orthorhombic AuLaSeSrTe$_{2}$ [Cmcm, #63], holes by HSE06 with spin–orbit coupling -> (PF/τ)_max (300 K, abs(S) ≥ 100 μV/K) 4.7 ×10¹⁰ W/(m K² s)
trigonal yttrium oxyselenide [P$\bar{3}$m1, #164], at a temperature of 600 K by r²SCAN -> upper cut-off frequency enclosing 50% of the integrated spectral thermal conductivity κ(ω) for 100 nm grains 105 cm^-1, upper cut-off frequency enclosing 90% of the integrated spectral thermal conductivity κ(ω) for 100 nm grains 168 cm^-1
orthorhombic Ag$_{2}$Se$_{4}$SnSr [I222, #23] by HSE06 with spin–orbit coupling -> conductivity-to-relaxation-time ratio (undoped, a direction, 300 K) 6.7e-06 ×10¹⁸ per Ω m s, conductivity-to-relaxation-time ratio (undoped, a direction, 600 K) 0.0080 ×10¹⁸ per Ω m s, conductivity-to-relaxation-time ratio (undoped, a direction, 900 K) 0.11 ×10¹⁸ per Ω m s, b-axis electrical conductivity per relaxation time σ/τ of the undoped material at 300 K 5.3e-06 ×10¹⁸ per Ω m s, b-axis electrical conductivity per relaxation time σ/τ of the undoped material at 600 K 0.0062 ×10¹⁸ per Ω m s, b-axis electrical conductivity per relaxation time σ/τ of the undoped material at 900 K 0.083 ×10¹⁸ per Ω m s
gamma-calcium orthogermanate, at a temperature of 300 K by r²SCAN -> phonon frequency at which cumulative κ$_{lat}$ reaches 50% of the total 66 cm^-1, phonon frequency at which cumulative κ$_{lat}$ reaches 90% of the total 148 cm^-1